tetragonal MgCd₂HgS₄ in I-42m, -1% biaxial strain in the (001) plane
functional: mBEEF
calculated lowest direct bandgap: 1.870 eV

Mg2ZnPb3Se3Te3 in P31m
functional: r²SCAN
calculated lowest direct bandgap: 1.326 eV

Ba5Bi2OSe in P4/mmm
functional: SCAN0
calculated lowest direct bandgap: 1.798 eV

Ba2RhTaO6 in Fm-3m
functional: HSE06
calculated lowest direct bandgap: 2.775 eV

triclinic BeAg₂GeTe₃Se in P1, -1.5% biaxial strain in the (001) plane
functional: DD-RSH-CAM
calculated lowest direct bandgap: 1.428 eV

tetragonal Na₂AlH₅ in P4/mmm
functional: HSE06
calculated lowest direct bandgap: 3.250 eV

orthorhombic BaSrZnSb₂ in Cmc2₁
functional: r²SCAN
calculated lowest direct bandgap: 0.746 eV

triclinic MgHgSi₂As₃P in P1
functional: r²SCAN+rVV10
calculated lowest direct bandgap: 1.349 eV